{"formula": "Al1 As2 Cs6 Li5 Se2 Te2", "sg": "No. 49", "xc": "r²SCAN+rVV10", "magnetic moment [μB/atom]": 0.0}
{"formula": "Hf3NbO", "sg": "Pm-3m", "xc": "DFT-r2SCAN", "density [g/cm³]": 12.21, "energy above competing phases [meV/atom]": 87, "cohesive energy [eV/atom]": 6.76, "states at Fermi level [per eV per atom]": 0.48}
{"formula": "Ir2 Mn1", "sg": "No. 8", "xc": "DFT-r2SCAN", "largest atomic moment [μB]": 3.69, "magnetisation [T]": 0.00, "size of the spin polarisation at Fermi level [%]": 0.00, "lead of parallel spins over the best other order [meV per magnetic atom]": -329}
{"formula": "Ga4 O9 Sc2 (100) surface", "sg": "No. 12", "xc": "DFT-r2SCAN", "ionization potential [eV]": 6.6}
{"formula": "Bi3 Cl10 O10 Y7 (001) surface", "sg": "No. 6", "xc": "DFT-r2SCAN", "surface energy [J/m2]": 0.1}
{"formula": "In4 Pt2 Zr5", "sg": "No. 55", "xc": "DFT-r2SCAN", "formation energy [eV/atom]": -0.7}
{"formula": "BeReON2H", "sg": "R3m", "case": "(11-20) surface", "xc": "r²SCAN+rVV10", "surface energy [J/m2]": 3.0}
{"formula": "Hf9 N16 Si8 (001) surface", "sg": "No. 12", "xc": "DFT-r2SCAN", "adsorption energy of whole H2O in r2SCAN [eV]": -0.17}
{"formula": "Li2Ge2O5", "sg": "Ccc2", "xc": "DD-RSH-CAM with spin-orbit coupling", "calculated band gap [eV]": 8.0}
{"formula": "In2 Ni3 Sb1", "sg": "No. 63", "xc": "DFT-r2SCAN", "calculated band gap [eV]": 0.0}
{"formula": "Ba3SnTe4", "sg": "R3m", "xc": "DFT-HSE06", "magnetic moment [μB/atom]": 0.0}
{"formula": "Hf2 N1 Zr6 (0001) surface", "sg": "No. 164", "xc": "DFT-r2SCAN", "surface energy [J/m2]": 2.0}
{"formula": "Co2 Mg5 O8", "sg": "No. 71", "xc": "r²SCAN+U", "formation energy [eV/atom]": -2.4}
{"formula": "Au2 Ba1 S4 Sn1", "sg": "No. 20", "xc": "an optimally tuned hybrid (PBE-based, with a spin-orbit correction)", "calculated excess of the least direct gap over the band gap, by the optimally tuned hybrid [eV]": 0.32}
{"formula": "Ge2 Sc1 (021) surface", "sg": "No. 63", "xc": "DFT-r2SCAN", "work function [eV]": 4.7}
{"formula": "Al1 Ge1 Te1", "sg": "No. 156", "xc": "DFT-HSE06", "calculated least direct gap [eV]": 0.77}